Computed values

With DD-RSH-CAM, we obtain for Au at the Ge position (AuGe) in ordered Ge₀.₂₅Si₀.₇₅ (space group P4̄m2) (alloy with ordered site occupancies) (remark: spin-orbit coupling matters here, and is left out; less sure for a partly filled d or f shell; this method missed its lab check) a (0/+) CTL above the VBM of 0.31 eV, a (0/+) CTL below the CBM of 0.59 eV, a (-/0) CTL above the VBM of 0.56 eV and a (-/0) CTL below the CBM of 0.33 eV.
With r²SCAN with HSE06 band edges, we obtain for interstitial Si in InAl7N8 (space group Cm) (an ordered alloy) (remark: a lower state may be missing; not converged with the cell's size; the host's gap may be too narrow) a (-/0) CTL above the VBM of 3.54 eV and a (-/0) CTL below the CBM of 0.99 eV.